r2SCAN with spin-orbit coupling gives InPt3As in P-6m2, no. 187 a mean spin splitting at the Fermi level in r2SCAN of 116 meV.
r2SCAN with spin-orbit coupling gives Ta5C4SCl in P3m1, no. 156 a mean spin splitting at the Fermi level in r2SCAN of 48 meV.